## SrHg2Se2S in Cmc21, bands: hse06, direction: fastest, kelvin: 300, field: 100, length: 50, deformation: 0.5
ensemble Monte Carlo (on r2SCAN's valleys corrected by HSE06, with an input set by hand) results
remark: with an input chosen by hand, with imaginary phonons left out, with the atoms held under strain
transient electron drift velocity averaged over the initial 50 nm at 100 kV/cm: 1.75 10⁷ cm/s
electron mobility parallel to the electric field (Monte Carlo): 210 cm²/Vs

## PbZrO4 in I41/a
ensemble Monte Carlo (on r2SCAN's valleys corrected by HSE06) results
remark: with imaginary phonons left out
transient electron drift velocity averaged over the initial 50 nm at 100 kV/cm: 0.57 10⁷ cm/s
electron drift velocity vd at E = 100 kV/cm: 0.59 10⁷ cm/s